First-principles data

TaRu$_{3}$Ge$_{2}$ (P4/mmm) was studied in PET-OMAD-S (machine-learned potential), where its elastic stiffness constant C$_{44}$ equals 84.72 GPa, its Poisson's ratio (Hill) equals 0.331, its v$_{L}$ (polycrystal) equals 5.385 km s⁻¹, its v$_{t}$ (polycrystal) equals 2.705 km s⁻¹ and its Debye characteristic temperature from elastic data equals 374.2 K.

Fe$_{3}$Co$_{2}$Ni$_{3}$ (P4mm) was studied in SevenNet-l3i5 (machine-learned potential), where its elastic stiffness constant C$_{44}$ equals 176.8 GPa, its Poisson's ratio (Hill) equals 0.271, its v$_{L}$ (polycrystal) equals 5.933 km s⁻¹, its v$_{t}$ (polycrystal) equals 3.323 km s⁻¹ and its Debye characteristic temperature from elastic data equals 500.3 K.

FePtPdNi (I$\bar{4}$m2) was studied in PET-OMat-S (machine-learned potential), where its elastic stiffness constant C$_{44}$ equals 136.4 GPa, its Poisson's ratio (Hill) equals 0.235, its v$_{L}$ (polycrystal) equals 4.664 km s⁻¹, its v$_{t}$ (polycrystal) equals 2.746 km s⁻¹ and its Debye characteristic temperature from elastic data equals 384.8 K.

Within CHGNet 0.3.0 (machine-learned potential), FeCuSbAsO$_{6}$ (R3) is found to have an elastic stiffness constant C$_{44}$ of 29.18 GPa, a highest Gamma-point phonon wavenumber of the calculated cell of 614.4 cm-1, a Poisson's ratio (Hill) of 0.409, a v$_{L}$ (polycrystal) of 5.011 km s⁻¹, a v$_{t}$ (polycrystal) of 1.962 km s⁻¹ and a Debye characteristic temperature from elastic data of 288.2 K.